Simulation summary

Within transition-state theory with Eckart tunneling on r2SCAN-D4//ωB97X-D3(BJ), the gas-phase exchange SiH2I2 + Si(CH3)3(N(CH3)2) = SiH2IN(CH3)2 + SiI(CH3)3 (remark: not checked against measurements) is found to have a log10 rate constant (cm3 molecule-1 s-1, 100 °C, high-P limit) of -31.0, a log10 rate constant (cm3 molecule-1 s-1, 200 °C, high-P limit) of -28.1, a log10 rate constant (cm3 molecule-1 s-1, 300 °C, high-P limit) of -26.1 and a log10 rate constant (cm3 molecule-1 s-1, 400 °C, high-P limit) of -24.7.
Within transition-state theory with Eckart tunneling on PW6B95-D3(BJ)//ωB97X-D3(BJ), the gas-phase protolysis WH(NH2)Cp2 + NH3 → W(NH2)2Cp2 + H2 (remark: the same calculation in ωB97M-V missed its lab check on rates) is found to have a log10 rate constant (cm3 molecule-1 s-1, 100 °C, high-P limit) of -39.5, a log10 rate constant (cm3 molecule-1 s-1, 200 °C, high-P limit) of -34.1, a log10 rate constant (cm3 molecule-1 s-1, 300 °C, high-P limit) of -30.5 and a log10 rate constant (cm3 molecule-1 s-1, 400 °C, high-P limit) of -27.9.